When Ti3S [Cmcm] is calculated with MS-B86bl (remark: doubtful: it includes the strain energy of another functional's geometry), the formation energy is -0.81 eV/atom. When YCaS2 [P4/mmm] is calculated with MACE-MPA-0 (machine-learned potential), the formation energy is -2.06 eV/atom. We ran DFT-PBEsol on AgCuNb10 [Cmmm] (1 + 1 superlattice) and found that its formation energy is 0.08 eV/atom. When Mo6MgCd [Pm-3] (1 + 1 superlattice) is calculated with r²SCAN+D3(BJ)-ATM+SOC, the formation energy is 0.30 eV/atom. When RhSiS [P2_1/c] is calculated with DFT-PBEsol, the formation energy is -0.67 eV/atom. We ran DFT-r2SCAN on GaTaNb [P6_3/mmc] and found that its formation energy is -0.22 eV/atom. We ran DFT-PBEsol on LiCaCl3 [R3c] and found that its formation energy is -2.20 eV/atom. We ran BEEF-vdW on CeSeBr [P4/nmm] (remark: doubtful: it includes the strain energy of another functional's geometry) and found that its formation energy is -1.82 eV/atom. When RhRuMoW [P4/mmm] (4 + 4 superlattice) is calculated with DFT-PBEsol, the formation energy is -0.07 eV/atom. We ran DFT-PBEsol on Fe4Al3Si [P4/mmm] and found that its formation energy is -0.46 eV/atom. We ran DFT (LDA) on RuCoCaSiGe [P4mm] (1 + 1 superlattice) (remark: doubtful: it includes the strain energy of another functional's geometry) and found that its formation energy is -0.60 eV/atom. When ZnCdCa2S4 [Pmm2] is calculated with DFT-r2SCAN, the formation energy is -1.45 eV/atom. We ran MS-B86bl on Cu2Pd3Mg [P-3m1] (remark: doubtful: it includes the strain energy of another functional's geometry) and found that its formation energy is -0.37 eV/atom. We ran DFT-PBEsol on Sc4Os3Ru3Co2 [R-3m] (2 + 2 superlattice) and found that its formation energy is -0.35 eV/atom. When Sr2Ag2PBi [P3m1] is calculated with DFT-PBEsol, the formation energy is -0.64 eV/atom. When HgSbAs [R3m] is calculated with PET-OMAD-S (machine-learned potential), the formation energy is 0.06 eV/atom.